Calculated properties

MPB, on r²SCAN with the gap of HSE06 run on AgMg2InSe4 (Cm) finished: least pitch of two waveguides at 1310 nm = 1451 nm
r²SCAN+rVV10 run on BiCuO2 (P21/m) finished: lattice thermal conductivity along a at 300 K by the Boltzmann equation in r2SCAN = 5.83 W/(m K), lattice thermal conductivity along b at 300 K by the Boltzmann equation in r2SCAN = 6.77 W/(m K), lattice thermal conductivity along c at 300 K by the Boltzmann equation in r2SCAN = 4.06 W/(m K), free path beyond which half of the heat is carried at 300 K by the Boltzmann equation in r2SCAN = 49.5 nm, mean lattice thermal conductivity with one isotope of each element at 300 K by the Boltzmann equation in r2SCAN = 5.32 W/(m K), share of the heat-carrying phonons' scattering that is by four-phonon collisions at 300 K by the Boltzmann equation in r2SCAN = 9.3 %
DFT (r2SCAN) run on YIn3N4 (Cm) finished: calculated least direct gap = 0.78 eV
DFT (PBEsol) run on DyNi2B2 (C2/c) finished: phonon-limited resistivity at 300 K = 42.5 μΩ cm
G0W0 from r²SCAN run on Ag2BeSiS4 (I-4), gap: G0W0, wavelength: 248, thickness: 500 finished: calculated band gap by G0W0 to which the spectrum is moved = 3.61 eV
r²SCAN, from the optical spectrum run on Nb4InC2As (P-6m2) finished: plasma energy of the free electrons = 4.14 eV
the Boltzmann equation for a metal (r²SCAN, scaled by Ziman's formula, with PBEsol's spin-orbit correction) run on mitrofanovite Pt3Te4 (R-3m) finished: phonon-limited resistivity at 77 K by Ziman's formula in r2SCAN, with any correction for spin-orbit coupling = 4.59 μΩ cm
DFT (r2SCAN) run on MnNi3Ge2 (P21/m) finished: calculated band gap = 0.00 eV